Calculations on Sn4C9Si3 [P3m1] (pressurized to 8 GPa) with rev-vdW-DF2 yield a near-Fermi-level density of states (DOS, window half-width ≈ 0.4 eV) of 0.167 states/eV per atom.